Calculated properties

[r2SCAN+rVV10] glassy LaAlO3, one H2 molecule (remark: not checked against measurements; a learned potential made the glass; for the intact gas, which may also react with the glass; in some cells the gas reacts beyond the saddle, or a lower path may be missing): median percolation barrier for permeation through 5 glass cells, each measured from the free gas = 1.32 eV, zero-point-corrected permeation barrier (maximum along the most favorable pathway through the glass, referenced to the isolated gas-phase species, median of 5 simulation cells) = 1.50 eV